compound	space group	system	functional	static dielectric constant ε0	measured
Pb3O4	Pbam	-1.5% biaxial strain in the (100) plane	DFT (PBEsol)	26.0	unstrained Pb3O4 (P42/mbc): static permittivity = 17.8 (at 400 MHz)
CaCdOS	P63mc	at the lattice parameters of CaCdOSe	SG4	13.6	-
MgIn2S2Te2	C2	-	r2SCAN meta-GGA	9.4	-
NaInSeTe	I212121	-	DFT (PBEsol)	9.5	-